Within r2SCANh, orthorhombic Ag₃PSe₄ (Pmn2₁) is found to have a calculated lowest direct bandgap of 1.54 eV, a calculated Eg^SOC of 1.45 eV, a density of 5.69 g/cm3 and an energy relative to competing phases of -8 meV per atom. orthorhombic yttrium zinc sulfide Y₂ZnS₄ (Pnma) was studied in HSE, where its calculated lowest direct bandgap equals 3.38 eV and its calculated Eg^SOC equals 3.36 eV. Within HSE, orthorhombic manganese vanadium oxide MnVO₄ (Imma) is found to have a calculated lowest direct bandgap of 2.67 eV. Within HSE, Te7O6F30 (R-3) is found to have a calculated lowest direct bandgap of 4.77 eV. Within HSE, CsSnTeSe2 (P-1) is found to have a calculated lowest direct bandgap of 1.47 eV and a calculated Eg^SOC of 1.15 eV. Within HSE, ScAsO3 (R3c) is found to have a calculated lowest direct bandgap of 2.24 eV and a calculated Eg^SOC of 2.18 eV. Cs2ZrAs2O8 (Pnma) was studied in HSE, where its calculated lowest direct bandgap equals 5.65 eV. Within HSE, Cd4BeS5 (I-4) is found to have a calculated lowest direct bandgap of 2.60 eV and a calculated Eg^SOC of 2.58 eV. Within HSE, orthorhombic PbTiO₃ (lead titanate) (Pbam) is found to have a calculated lowest direct bandgap of 2.85 eV, a density of 8.23 g/cm3 and an energy relative to competing phases of 43 meV per atom. Experiment gives PbTiO3 (tetragonal, P4mm) a density of 7.999 g/cm³ (single crystal). Within HSE, orthorhombic strontium gallium oxide Sr₂Ga₆O₁₁ (Pnnm) is found to have a calculated lowest direct bandgap of 4.56 eV, a calculated Eg^SOC of 4.51 eV, a density of 5.21 g/cm3 and an energy relative to competing phases of 15 meV per atom. monoclinic Ta₂As₄O₁₅ (P2₁) was studied in HSE, where its calculated lowest direct bandgap equals 5.32 eV. pyrochlore praseodymium zirconate was studied in HSE (remark: 4f levels left out), where its calculated lowest direct bandgap equals 5.32 eV and its calculated Eg^SOC equals 5.26 eV. Within HSE, Y2O2(O2) (C2/m) is found to have a calculated lowest direct bandgap of 5.90 eV and a calculated Eg^SOC of 5.74 eV. triclinic ordered SiSe₀.₂₅S₀.₇₅ (P1̄) was studied in HSE, where its calculated lowest direct bandgap equals 0.71 eV. triclinic ordered Hf₀.₇₅Zr₀.₂₅O₂ (P1̄) was studied in HSE, where its calculated lowest direct bandgap equals 5.62 eV, its density equals 9.01 g/cm3 and its energy relative to competing phases equals 0 meV per atom. Within HSE, orthorhombic HoRhO₃ (remark: 4f levels left out) is found to have a calculated lowest direct bandgap of 2.69 eV and a calculated Eg^SOC of 2.67 eV.